DFT results

Task: estimate the DD-PBE0 on HSE06 geometries result for a substitutional Be impurity at the Si site paired with the H interstitial in 4H-SiC (4H polytype, charge 0, spin 1/2, on the quasi-cubic site of Si, about C1 symmetry, nucleus: Si with 4 C at 1.87 to 1.90 Å, 1.87 Å from the atom with the most spin) (remark: the isotropic part lacks core polarization).
Answer: isotropic ²⁹Si hyperfine coupling a 14.5 MHz and axial ²⁹Si hyperfine coupling b (A∥ = a + 2b) -1.00 MHz